When the Sc_Hf-Hᵢ associate in monoclinic hafnium oxide (net spin 1 μB at charge +1 and 0 μB at charge 0) is calculated with HISS (remark: the host itself traps this carrier about as well; this method missed its lab check), the trap level E_t − E_v (0/1+) is 0.86 eV and the trap depth E_c − E_t (0/1+) is 5.72 eV.

When an O atom (neighbours In at 2.09 Å (which has 6 O), In at 2.14 Å (6 O), In at 2.15 Å (5 O), Zn at 2.15 Å (5 O)) in amorphous multicomponent oxide with In, Ga and Zn cations in a mole ratio of 2:2:1 (defect-free, quenched sample 2) is calculated with LAK ΔSCF on r2SCAN geometries (remark: not checked against measurements; a learned potential made the glass), the O 1s core-level shift (CLS) from the mean O binding energy in the pristine film is -0.05 eV.

When an N atom (in N2; bonded to N) of reacted N2O (split into N2 (on Co) and O (on Si)) on clean Si-Co-Si trilayer-terminated CoSi₂(111) (coverage 0.91 per nm²) is calculated with r2SCAN on r2SCAN+rVV10 geometries (remark: other products may be lower), the net Bader charge of the nitrogen atom in the ground state is 0.30 e, the Bader charge on core-ionised N, counting the hole's positive charge is -0.63 e and the ΔN_Bader of the adsorbate (core-hole state minus ground state, overestimates charge transfer) is 0.98.

When O₃/α-cristobalite SiO₂(101) with 4.9 F nm⁻² (coverage 0.61 per nm², intact) is calculated with HSE06-D3//r2SCAN+rVV10 (remark: not checked against measurements), the binding energy to the surface (negative if bound) is -0.18 eV.

When the surface reaction (CH₃)₂NNH₂(a) → CH₃N(CH₃)NH(a) + H(a) on the N termination of ε-TaN(101̄1) is calculated with rev-vdW-DF2, the N–H distance in the transition state, breaking bond is 1.35 Å, the absolute value of the transition-state imaginary frequency, frozen slab is 1113 cm^-1, the net Bader charge of the adsorbate at the transition state is -0.03 e and the zero-point energy correction to the forward activation energy is -0.17 eV.

We ran DD-RSH-CAM on the Ba_In defect in indium gallium zinc oxide (R3m) (remark: a lower state may be missing; the host's gap may be too wide; this method missed its lab check) and found that its trap level E_t − E_v (1-/0) is 1.61 eV and its trap depth E_c − E_t (1-/0) is 2.86 eV.

When PF₂ adsorbed on the Mo(110) surface is calculated with RPBE//rev-vdW-DF2 (remark: the same calculation in rev-vdW-DF2 missed its lab check), the ΔE_form with HF, PH₃ and H₂ gases as the energy reference is -1.94 eV.

When the S-loss channel forming ReS⁻ in DEA to gaseous ReS₂ is calculated with r2SCAN-D4//ωB97X-D3(BJ) (remark: not checked against measurements), the 0 K thermochemical threshold energy is 3.49 eV.

When the aqueous cleavage of the Si-Si bond of SiF-Si at a corner of a ten-atom cage cut from silicon and capped with H, as on a (111) face (a cluster model of silicon) by F⁻ (3 further explicit waters, etchant at 1 mol/L, associative path) is calculated with r2SCAN-D4/SMD//B3LYP-D4 (remark: this method missed its lab check; no saddle was found, so a constrained structure stands in for it), the ΔG‡ of TS2 (Si–Si scission, 25 °C) measured from the separated reactants is 72.7 kJ/mol and the Gibbs energy of the third activated complex (Si-O bond forming) minus the summed Gibbs energies of the individual reactants at 25 °C is 78.5 kJ/mol.

When the O atom (of those within 4 Å) whose 1s level changes most at interstitial H (charge -1) in amorphous In-Ga-Zn oxide (In:Ga:Zn = 4:2:3) is calculated with r2SCAN ΔSCF (remark: not checked against measurements; a learned potential made the glass; some sites include a lasting rearrangement of the glass; most sites probably have a lower form), the 1-standard-deviation spread of the O 1s XPS chemical shift over 23 sites is 0.41 eV.

We ran HSE06-D3(BJ)//r2SCAN+rVV10 with a ωB97M-V cluster correction on the reaction N-SiH2I* + NH2 → N-SiH2(NH2)* + I (ligand's substitution by a radical; following N-H* + SiH2I2 → N-SiH2I* + HI; the grafted Si is bonded to one NH of the surface) on β-Si₃N₄(0001) functionalized with 6.0 NH₂ and 6.0 NH per square nanometer (1.50 nm² cell) (remark: not checked against measurements; its electronic state is in doubt; no saddle was found) and found that its overall activation energy (maximum energy increase from any state to any later state, including desorption) is 0.34 eV.

When the gas-phase ion-pair formation e⁻ + SnMe2I → SnMeI⁺ + CH3⁻ + e⁻ is calculated with PBE0-D3(BJ)//ωB97X-D3(BJ) (remark: not checked against measurements), the 0 K thermochemical threshold energy is 9.64 eV.